Calculated properties

the gas-phase dissociative electron attachment e⁻ + PHF2 → PHF + F⁻ by r2SCAN-D4//ωB97X-D3(BJ) (remark: not checked against measurements) => minimum energy thermochemically required for the reaction at 0 K 1.80 eV
gaseous Mo(dmae), name: (2-dimethylaminoethoxo)molybdenum by binary-encounter-Bethe (BEB) theory on Hartree-Fock orbitals with an ωB97M-V threshold (remark: not checked against measurements; Hartree-Fock's electronic state may differ from DFT's) => 8 eV total electron ionisation (EI) cross-section 0.966 Å², 10 eV total electron ionisation (EI) cross-section 1.69 Å², 12 eV total electron ionisation (EI) cross-section 2.63 Å², 15 eV total electron ionisation (EI) cross-section 4.40 Å², 20 eV total electron ionisation (EI) cross-section 8.04 Å², 30 eV total electron ionisation (EI) cross-section 13.6 Å²
Si(111):H with one H on every top-layer Si atom, after uptake of 1.7 HF per nm², lateral cell area of 1.15 nm² by r2SCAN+rVV10 (remark: a rebuilt layer, which a real surface needn't reach) => Q$_{Bader}$ (mean) of added H bound to 1 Si -0.66 e, average H-Si distance for added H with 1 bonded Si neighbors 1.471 Å
B solute at the Ir Σ5(210)[001] STGB (fcc), solute in interstitial positions, 6.05 per nm² of boundary area by r2SCAN + Landauer transport (remark: this method missed its lab check on pure metals' clean boundaries; the solute changed the boundary's structure; may not be converged) => RA_doped − RA_clean 0.495 fΩ m², resistance-area product 0.951 fΩ m², average probability of electron reflection 66.1 %, areal Landauer conductance 0.6952 ×10¹⁵ S/m²
gas-phase bond fission of WCl$_6$ yielding WCl$_5$ + Cl by ωB97M-V//ωB97X-D3(BJ) (remark: not checked against measurements) => BDE at 0 K 1.86 eV
isolated neutral Se–Lu atom pair, ΔE = E$_{pair}$ − ΣE_atom, lowest electronic state identified by scalar-relativistic MP2 (remark: not checked against measurements; less sure, as one determinant describes the pair poorly) => interatomic potential at 1.3 Å 50.54 eV
gas-phase dissociative ionization e⁻ + InMe2(SMe) → InMe2⁺ + SMe + 2 e⁻ by r2SCAN-D4//ωB97X-D3(BJ) (remark: not checked against measurements) => minimum energy thermochemically required for the reaction at 0 K 8.89 eV
gas-phase reaction SiCl3(NH2) → SiCl3 + NH2 by ωB97M-V//PBE0-D3(BJ) (remark: not checked against measurements) => BDE_298 464.3 kJ mol⁻¹, Gibbs free energy of reaction at 298 K and 1 bar 418 kJ mol⁻¹, Gibbs free energy of reaction at 500 K and 1 bar 386 kJ mol⁻¹, Gibbs free energy of reaction at 700 K and 1 bar 355 kJ mol⁻¹
F on O's site in amorphous In-Ga-Zn oxide (In:Ga:Zn = 10:1:1), at an O site originally bonded to Ga at 1.87 Å, In at 2.19 Å, In at 2.31 Å, Fermi level at the conduction band minimum, against ½F2 and ½O2 by HISS (remark: a learned potential made the glass; not checked against measurements; one site in one model; includes a lasting rearrangement of the glass) => energy required to form the defect in charge state -1 1.30 eV
amorphous In-Ga-Zn oxide (In:Ga:Zn = 4:2:3), O atom (bonded to 2 In, 1 Ga and 1 Zn; to 1 In, 1 Ga and 1 Zn without the defect; 2.61 Å from the defect) at an O vacancy holding two H (charge 0; as two H on metals; the missing O was bonded to 3 In and 1 Zn; nearest metals Zn at 2.1 Å, In at 2.2 Å, In at 2.3 Å, In at 2.5 Å and Zn at 3.1 Å) by r2SCAN (remark: such values missed their lab check; a learned potential made the glass) => ¹⁷O C_Q 2.13 MHz, η$_Q$ 0.85
YNi$_4$B (space group P6/mmm, No. 191), (11$\bar{2}$0)-oriented single crystal, current in the (11$\bar{2}$0) plane at 90° to [0001], completely diffuse boundary scattering at the surfaces by r2SCAN + a Boltzmann size-effect model (remark: not checked against measurements; its bulk resistivity comes from a calculation that missed its lab check) => ρ$_{film}$ (5 nm, 295 K) 55.6 μΩ·cm, ρ$_{film}$ (10 nm, 295 K) 42.4 μΩ·cm, ρ$_{film}$ (20 nm, 295 K) 35.2 μΩ·cm
α-Ge, $\mathrm{Mn_{Ge}}$ defect, most stable configuration of each charge state by HSE06 => acceptor ionization energy (0/−1) 0.16 eV, ∂(ε(0/-1) − E$_{VBM}$)/∂P 6 meV/GPa, pressure derivative of the (0/-1) level depth below the conduction-band minimum 44 meV/GPa [lab value: Ge (Fd-3m): defect level above the valence band = 0.16 eV (for Mn, acceptor, deep level)]